First-principles data

Sr2MnFeO6 [P4/mmm]
functional: r²SCAN
remark: doubtful
spin polarisation in the vicinity of the Fermi level: 40.27 %